First-principles data

Task: estimate the PBEsol ΔSCF on r2SCAN+rVV10 geometries result for a surface Zr atom (bonded to 7 O, and to O of the adsorbate; 1.2 Å below the adsorbate-free surface's top heavy atom) beside intact adsorbed tricarbonyl(1,3-cyclohexadiene)ruthenium on hydroxylated monoclinic ZrO$_{2}$($\bar{1}$11) surface (4.5 bridging OH/nm²) (coverage = 0.75/nm2) (remark: its lab check passed, but had no case like this; less sure for a transition metal in a compound).
Answer: core-level Zr 3d5/2 binding-energy shift (relative to the substrate's own line) 0.47 eV